Within LDA, C2InSc4Sn [P-6m2, hexagonal] (remark: doubtful: it includes the strain energy of another functional's geometry) is found to have a formation energy of -0.7 eV atom⁻¹.
Within PET-OMat-S (machine-learned potential), CaCu6LaY [P6/mmm, hexagonal] is found to have a formation energy of -0.2 eV atom⁻¹.
TaAg6Sb [P4/mmm] was studied in r²SCAN, where its formation energy equals 0.3 eV atom⁻¹.
Within HSE, Se5Sn3Te3V [P3m1, trigonal] (remark: doubtful: it includes the strain energy of another functional's geometry) is found to have a formation energy of -0.3 eV atom⁻¹.
Co2Si [Fm-3m, cubic] was studied in MACE-MPA-0 (machine-learned potential), where its formation energy equals -0.2 eV atom⁻¹. Experimentally, Co2Si (Pnma) has a formation enthalpy of -0.399 eV/atom (298 K).
Within revTPSS, LiNaS4SbSc [P2/m, monoclinic] (remark: doubtful: it includes the strain energy of another functional's geometry) is found to have a formation energy of -1.3 eV atom⁻¹.
Within r²SCAN, In2Ir2MgNiZr3 [Amm2, orthorhombic] is found to have a formation energy of -0.6 eV atom⁻¹.
Within GGA-PBEsol, ordered Cd0.2Zn0.8Se0.2Te0.8 [Cm, monoclinic] (remark: doubtful: it relaxed to a cell whose proportions differ from the given one's by over 8%) is found to have a formation energy of -0.4 eV atom⁻¹.
Within HSE, InO8Zn6 [Fm-3m, cubic] (remark: doubtful: it includes the strain energy of another functional's geometry) is found to have a formation energy of -1.1 eV atom⁻¹.
Within rSCAN, C8H26Al2N4 [P-1, triclinic] (remark: doubtful: it includes the strain energy of another functional's geometry) is found to have a formation energy of -0.2 eV atom⁻¹.
Within r²SCAN, SnZrGe2O8 [P-42m] is found to have a formation energy of -2.0 eV atom⁻¹.
Within GGA-PBEsol, Au3TaS3Te [R3m] is found to have a formation energy of -0.3 eV atom⁻¹.
Within GGA-PBEsol, Mg3Sc4Al [P4/mmm] is found to have a formation energy of -0.1 eV atom⁻¹.
HfPbPd [F-43m, cubic] was studied in r²SCAN, where its formation energy equals -0.5 eV atom⁻¹.
Within AM05, Co8MoNb2Ta [P3m1, trigonal] (remark: doubtful: it includes the strain energy of another functional's geometry) is found to have a formation energy of -0.1 eV atom⁻¹.
Al2Ge2O7 [P43212, tetragonal] was studied in GGA-PBEsol, where its formation energy equals -2.2 eV atom⁻¹.